Calculated properties

crystal & case & method & remark & result \\
\hline
α-cristobalite SiO2(101) with 4.9 single silanols per nm² & reaction O-Sn(NMe2)3* + NH3 → O-Sn(NH2)(NMe2)2* + HNMe2 (co-reactant's ligand exchange; following O-H* + Sn(NMe2)4 → O-Sn(NMe2)3* + HNMe2; the grafted Sn is bonded to one O of the surface), 1.63 nm² cell & transition-state theory on rev-vdW-DF2//r²SCAN+rVV10 & r2SCAN+rVV10 missed its lab check on barriers; the products lie above the transition state & log10 of the reaction rate per free site in s⁻¹ from the gas at 1 Torr and 100 °C 4.5; log10 of the reaction rate per free site in s⁻¹ from the gas at 1 Torr and 200 °C 3.8; log10 of the reaction rate per free site in s⁻¹ from the gas at 1 Torr and 300 °C 3.3; log10 of the reaction rate per free site in s⁻¹ from the gas at 1 Torr and 400 °C 3.0; common logarithm of the rate constant in s⁻¹ for the adsorbed reactant to cross the barrier at 100 °C 6.6; common logarithm of the rate constant in s⁻¹ for the adsorbed reactant to cross the barrier at 200 °C 7.6 \\
Cl-passivated Si(001)-(2×1) with +1.5% biaxial in-plane strain & reaction GeH4(g) + Cl* → H* + GeH3Cl(g) (exchange with a surface group; the two bonds swap partners) at a surface Si atom, 2.44 nm² cell & transition-state theory on HSE06-D3(BJ)//r²SCAN+rVV10 & not checked against measurements & log10 of the reaction rate per free site in s⁻¹ from the gas at 1 Torr and 400 °C -7.6; log10 of the reaction rate per free site in s⁻¹ from the gas at 1 Torr and 600 °C -5.1; log10 of the reaction rate per free site in s⁻¹ from the gas at 1 Torr and 800 °C -3.5; log10 of the reaction rate per free site in s⁻¹ from the gas at 1 Torr and 1000 °C -2.3 \\